DFT results

CH4 [I-43m], at 0.5 GPa
functional: PET-MAD-S 1.6+D3(BJ) (machine-learned potential)
remark: without LO-TO splitting
ω_max(Γ): 3144 cm-1

ScCu7O12 [Im-3]
functional: MACE-MPA-0 (machine-learned potential)
aggregate compressional wave velocity V_P: 6.565 km s⁻¹
polycrystalline transverse sound velocity: 3.018 km s⁻¹
θ_D from elastic constants: 473.9 K